formula & symmetry & functional & compression modulus [GPa] \\
\hline
trigonal CrMoCN & #156 & MACE-MPA-0 (machine-learned potential) & 369 \\
cubic TiVRuSn & #216 & MACE-MPA-0 (machine-learned potential) & 173 \\
Ir6Zn3AlGa2 & Cmmm & r²SCAN & 241 \\
Ba2LaTaO6 & C2/m & PBEsol & 132 \\
L12 CrNi$_3$ & #221 & r²SCAN & 196 \\
orthorhombic Sr$_3$SeTe$_2$ & #71 & SevenNet-l3i5 (machine-learned potential) & 32 \\
Cd4Zn2Se3STe2 & Cm & MACE-MPA-0 (machine-learned potential) & 40 \\
monoclinic Ca$_2$Al$_3$Se$_6$ & #12 & r²SCAN & 55 \\
tetragonal Cs$_2$AlH$_5$ & #123 & HSE06 & 19 \\
rhombohedral ordered Cd$_{0.25}$Zn$_{0.75}$Se$_{0.75}$Te$_{0.25}$ & #160 & Stillinger-Weber (force field) & 65 \\
hexagonal MoCrC$_2$ & #194 & SevenNet-0 (machine-learned potential) & 264 \\
MgSiPAs & I212121 & PET-MAD-S 1.6 (machine-learned potential) & 66 \\
monoclinic Li$_2$CdSiTe$_2$Se$_2$ & #5 & LDA & 37 \\
rhombohedral Sr$_2$AsAt & #166 & PBEsol & 29 \\
tetragonal CaMg$_8$Rh$_4$ & #139 & PET-MAD-S 1.6 (machine-learned potential) & 73 \\
Pd2Cu7 & P-31m & MACE-MPA-0 (machine-learned potential) & 144 \\
orthorhombic Ni$_5$Si$_2$ & #66 & PBEsol & 222 \\
tetragonal Ca$_2$CuSb & #139 & PBEsol & 46 \\
Sn3Ge2Si7 & Cm & PBEsol & 70 \\
rhombohedral CoAuSn$_4$ & #166 & PBEsol & 90 \\
monoclinic ordered Mg$_{0.75}$Zn$_{0.25}$SiN$_2$ & #5 & PET-OMat-S+D3(BJ) (machine-learned potential) & 182 \\
orthorhombic NbW$_3$ & #71 & PET-OMAD-S (machine-learned potential) & 257 \\
tetragonal Mg$_2$YSc$_3$Pd$_6$ & #107 & PBEsol & 110 \\
Sc4RuAg3 & P4/mmm & PBEsol & 103 \\
monoclinic Y$_8$RuCu$_2$ & #12 & PBEsol & 60 \\
orthorhombic Nb$_{16}$CuPt & #65 & PBEsol & 191 \\
tetragonal Sr$_4$CaCdAl$_{14}$ & #121 & SevenNet-0 (machine-learned potential) & 46 \\
triclinic CuCoCl$_3$Br & #1 & MACE-MPA-0 (machine-learned potential) & 6 \\
orthorhombic PtSiS & #29 & PET-OMAD-S (machine-learned potential) & 154 \\
triclinic KNa$_2$YBrCl$_5$ & #1 & PET-MAD-S 1.6 (machine-learned potential) & 19 \\
monoclinic TaIrO$_4$ & #12 & PBEsol & 204 \\
TiRh8 & I4/mmm & PET-OMAD-S (machine-learned potential) & 259 \\